Calculated properties

At the r2SCAN meta-GGA level, a neutral vanadium vacancy (next to 8 V) in V8Rh in I4/mmm, tetragonal (27-site supercell, μ_Rh at the Rh-rich limit) shows a formation energy of 2.72 eV.

According to DFT-LDA, a neutral Ti-on-Hf antisite (next to 3 S and 3 Se) in Hf2Ti2SSe7 in P3m1 (36-atom cell, from the pure elements) (remark: doubtful: it includes the strain energy of another functional's geometry) has a formation energy of 0.83 eV.

According to optB88-vdW, a neutral Mg-on-Ge antisite (site 1 of 3) in Sr2MgPd3Ge4 in P-4m2 (30-atom cell, from the pure elements) (remark: doubtful: it includes the strain energy of another functional's geometry) has a formation energy of -0.21 eV.

At the AM05 level, a neutral S antisite on the Te site (site 3 of 3) in Pb6STe5 in P-1, triclinic (24-atom supercell, elemental reference states) (remark: doubtful: it includes the strain energy of another functional's geometry) shows a formation energy of 0.02 eV.